Simulation summary

| crystal | system | functional | remark | removal energy of the most easily removed site found, with surface species providing any ligands [eV] |
|---|---|---|---|---|
| reconstructed NH2-bearing α-cristobalite SiO2(101) carrying 4.9 adsorbed HF per nm² | removal of one surface atom as SiF4(g), simulation cell with a 1.63 nm² cross-section parallel to the surface | rev-vdW-DF2//r2SCAN+rVV10 | not checked against measurements; an upper bound; the surface is metastable, as it has a lower form | 4.59 |
| H-saturated 4H-SiC(000-1) (one H on each topmost C) after 6.1 HF/nm² of adsorption | removal of one surface atom as CF4(g), simulation cell with a 0.98 nm² cross-section parallel to the surface | rev-vdW-DF2//r2SCAN+rVV10 | not checked against measurements; a rebuilt layer, which a real surface needn't reach; an upper bound; on the hexagonally stacked one of this polytype's two terraces | 9.60 |
| initially unpassivated silicon (111), 2×2 adatom model with rest atoms, after adsorbing 3.9 fluorine atoms per nm² | removal of one surface atom as SiF4(g), simulation cell with a 1.53 nm² cross-section parallel to the surface | r2SCAN+rVV10 | not checked against measurements; an upper bound | 3.20 |
| diamond(100)-(2×1) with one H per dimer atom, HF coverage 1.0 nm⁻² | removal of one surface atom as CH2(g), simulation cell with a 1.01 nm² cross-section parallel to the surface | rev-vdW-DF2//r2SCAN+rVV10 | not checked against measurements; a rebuilt layer, which a real surface needn't reach; an upper bound | 5.96 |
| amorphous HfO2 with 6.7 OH per nm², after adsorbing 6.7 HCl per nm² | removal of one surface atom as HfCl4(g), 1.20 nm² cell | rev-vdW-DF2//r2SCAN+rVV10 | not checked against measurements; a rebuilt layer, which a real surface needn't reach; an upper bound; one patch of a glass that a learned potential made | 3.45 |
| initially bare InP(110), after adsorbing 4.1 Br per nm² | removal of one surface atom as PBr3(g), 1.47 nm² cell | RPBE//r2SCAN+rVV10 | not checked against measurements; a rebuilt layer, which a real surface needn't reach; an upper bound | 3.86 |
| nitrogen-modified NiSi(010) (initially bare, 7.1 adsorbed N/nm², Pnma indexing with b as the smallest lattice constant) | removal of one surface atom as Ni(g), simulation cell with a 1.13 nm² cross-section parallel to the surface | rev-vdW-DF2//r2SCAN+rVV10 | not checked against measurements; a rebuilt layer, which a real surface needn't reach; an upper bound; the starting surface has a lower form | 6.44 |
| initially bare ZrN(100), after adsorbing 4.8 S per nm² | removal of one surface atom as Zr(g), 0.84 nm² cell | RPBE//r2SCAN+rVV10 | not checked against measurements; a rebuilt layer, which a real surface needn't reach; an upper bound | 7.94 |
| Cl-adsorbed Ge(100) (θ = 9.4 Cl/nm², clean starting surface: p(2×2), buckled dimers) | removal of one surface atom as GeCl4(g), simulation cell with a 1.28 nm² cross-section parallel to the surface | HSE06//r2SCAN+rVV10 | not checked against measurements; a rebuilt layer, which a real surface needn't reach; an upper bound | 0.54 |
| Si0.5Ge0.5(100) with the buckled-dimer p(2×2) reconstruction, originally bare, with an adsorbed H density of 1.6 atoms nm⁻² | removal of one surface atom as GeH(g), simulation cell with a 1.23 nm² cross-section parallel to the surface | rev-vdW-DF2//r2SCAN+rVV10 | not checked against measurements; an upper bound; one random arrangement of the alloy | 5.17 |
| tungsten (110) surface with a half-monolayer (2×1) oxygen overlayer in threefold hollow sites, after adsorption of 14.2 fluorine atoms per square nanometer | removal of one surface atom as WO2F2(g), simulation cell with a 1.13 nm² cross-section parallel to the surface | RPBE//r2SCAN+rVV10 | not checked against measurements; a rebuilt layer, which a real surface needn't reach; an upper bound | 0.89 |
| NbN(100), initially unterminated, after 7.7 N/nm² were exchanged for 3 F each | removal of one surface atom as Nb(g), simulation cell with a 0.78 nm² cross-section parallel to the surface | RPBE//r2SCAN+rVV10 | not checked against measurements; a rebuilt layer, which a real surface needn't reach; an upper bound; its electronic state is in doubt; r2SCAN+rVV10's magnetism here may be an artefact; the slab may be too thin | 8.78 |
| reconstructed hydroxylated hexagonal La2O3(0001) (OH-terminated) with 5.0 OH/nm² replaced by Br | removal of one surface atom as LaBr3(g), simulation cell with a 1.20 nm² cross-section parallel to the surface | r2SCAN+rVV10 | not checked against measurements; a rebuilt layer, which a real surface needn't reach; an upper bound | 6.82 |
| initially bare GaAs(110), after adsorbing 22.2 F per nm² | removal of one surface atom as GaF3(g), 1.35 nm² cell | HSE06//r2SCAN+rVV10 | not checked against measurements; a rebuilt layer, which a real surface needn't reach; an upper bound; its electronic state is in doubt | 2.42 |
| Ir(111), with a quarter layer of O in fcc hollows (2×2), after adsorbing 15.7 F per nm² | removal of one surface atom as IrF4(g), 1.02 nm² cell | r2SCAN+rVV10 | not checked against measurements; a rebuilt layer, which a real surface needn't reach; an upper bound | 3.48 |
| GaN(10-10) whose top Ga and N atoms carry one NH2 and one H respectively, after adsorbing 2.0 HF per nm² | removal of one surface atom as NH3(g), simulation cell with a 0.99 nm² cross-section parallel to the surface | r2SCAN+rVV10 | not checked against measurements; an upper bound | 0.54 |
| rearranged bare-surface C54-TiSi2(001) with 7.7 I atoms per nm² adsorbed | removal of one surface atom as SiI4(g), simulation cell with a 1.57 nm² cross-section parallel to the surface | RPBE//r2SCAN+rVV10 | not checked against measurements; a rebuilt layer, which a real surface needn't reach; an upper bound | -0.54 |
| rearranged form of fluorinated α-Al2O3(1-102), with terminal F and bridging F, after replacing 2.5 O per nm² by 2 F each | removal of one surface atom as AlF3(g), simulation cell with a 1.22 nm² cross-section parallel to the surface | rev-vdW-DF2//r2SCAN+rVV10 | not checked against measurements; a rebuilt layer, which a real surface needn't reach; an upper bound | 3.17 |
| formerly bare c-TaN(100) after exchanging 5.2 N per nm² for F at 3 F per N | removal of one surface atom as NF3(g), simulation cell with a 0.77 nm² cross-section parallel to the surface | r2SCAN+rVV10 | not checked against measurements; a rebuilt layer, which a real surface needn't reach; an upper bound; its electronic state is in doubt; r2SCAN+rVV10's magnetism here may be an artefact; the slab may be too thin; the starting surface has a lower form | 16.87 |
| initially unpassivated cobalt (0001) surface with chlorine adsorbed to an areal density of 4.8 atoms/nm² | removal of one surface atom as CoCl3(g), simulation cell with a 0.63 nm² cross-section parallel to the surface | r2SCAN+rVV10 | not checked against measurements; an upper bound | 6.99 |